DFT results

1. In<sub>3</sub>AsTe<sub>3</sub> in Cm: r2SCAN+rVV10 E<sub>form</sub> -0.4 eV/atom
2. MnBaSbF in P4/nmm: r2SCAN+rVV10 E<sub>form</sub> -2.1 eV/atom